First-principles data

According to TASK on r2SCAN geometries, GaSb (F-43m) with Sn on 3.12% of the Ga sites (5.5×10²⁰ cm⁻³) (periodic array of neutral dopants, at the undoped r2SCAN+rVV10 lattice, no spin-orbit coupling) (remark: the same calculation in HSE06 missed its lab check; the sampled k-points may miss some valleys) has an ε$_F$ − ε$_v$ of 1.373 eV, an optical band gap widening of 0.541 eV, an electron optical effective mass of 0.183 mₑ and a plasma energy E$_p$ without background dielectric screening of 2.04 eV.